DFT results

DD-r2SCANH with spin-orbit coupling run on CuC₄N₃ (Fdd2) finished: excess of the least direct gap over the band gap by DD-r2SCANH = 0.45 eV
DD-r2SCANH with spin-orbit coupling run on CsICl2 (R-3m) finished: excess of the least direct gap over the band gap by DD-r2SCANH = 0.23 eV
DD-r2SCANH with spin-orbit coupling run on zinc-blende ZnS (F-43m) finished: excess of the least direct gap over the band gap by DD-r2SCANH = 0.00 eV
DD-r2SCANH with spin-orbit coupling run on SrGe2S5 (Fd-3m) finished: excess of the least direct gap over the band gap by DD-r2SCANH = 0.00 eV
DD-r2SCANH with spin-orbit coupling run on RbLiIBr (Cmcm) finished: excess of the least direct gap over the band gap by DD-r2SCANH = 0.00 eV
DD-r2SCANH with spin-orbit coupling run on pyrite-type ZnSe₂ finished: excess of the least direct gap over the band gap by DD-r2SCANH = 0.16 eV
DD-r2SCANH with spin-orbit coupling run on rhombohedral BaCeO3 (R-3c) finished: excess of the least direct gap over the band gap by DD-r2SCANH = 0.00 eV
DD-r2SCANH with spin-orbit coupling run on Pb2SiO4 (C2) finished: excess of the least direct gap over the band gap by DD-r2SCANH = 0.19 eV
DD-r2SCANH with spin-orbit coupling run on NaCaLaF₆ (P3) finished: excess of the least direct gap over the band gap by DD-r2SCANH = 0.00 eV
DD-r2SCANH with spin-orbit coupling run on LiYS2 (I41/amd) finished: excess of the least direct gap over the band gap by DD-r2SCANH = 0.00 eV
DD-r2SCANH with spin-orbit coupling run on KRhO₂ (R3̄m) finished: excess of the least direct gap over the band gap by DD-r2SCANH = 0.29 eV
DD-r2SCANH with spin-orbit coupling run on K2TiWO6 (R3m) finished: excess of the least direct gap over the band gap by DD-r2SCANH = 0.00 eV